DFT results

At the TASK level, interstitial H near the interface of HfO2/SiO2 on Si(001) (4.8 Å into the amorphous HfO2 from interface 2, the first interface of SiO2 with HfO2, bonded to 1 O at charge +1, bonded to 3 Hf at charge -1) (remark: one site in one model; the H stays a proton, with its electrons on the stack's own atoms; the same calculation in HSE06 missed its lab check) shows a spacing of the (q/q−1) and (q+1/q) charge transition levels, U_eff = ε(q/q−1) − ε(q+1/q), at q = 0 of -2.98 eV.

At the RPBE//rev-vdW-DF2 level, SiHI2* on TaSi2(10-12) (Si-terminated) with 7.9 Br per nm² pre-adsorbed (1.53 nm² cell) (remark: the same calculation in rev-vdW-DF2 missed its lab check on clean surfaces; the surface itself rearranges; the layer has a lower arrangement that the search missed; may include a further rebuilding of the surface) shows an energy of formation from HI(g), SiH4(g) and H2(g) of 0.74 eV.

According to RPBE on r²SCAN geometries, vacancy-mediated migration of Ti in Nb1 Si2 (P6_222) (on Nb's site, paired with a vacancy of Nb) (remark: the same calculation in r2SCAN missed its lab check; an upper bound) has a Q at fixed vacancy concentration of 4.48 eV.

At the RPBE on rescaled r²SCAN geometries level, an isolated 0.66 nm thick (001) slab of Al3 Hf1 (I4/mmm) (D022 structure, 3 atomic layers, both faces Al-terminated) (remark: this method missed its lab check on elements' work functions) shows a work function of 4.20 eV.